Computed values

- Ag2InGaTe4 (space group I-4): DFT (r2SCAN) E_form -0.36 eV atom⁻¹
- SnHf3 (space group P63/mmc): r2SCAN, from the Fermi surface average Drude plasma frequency 3.19 eV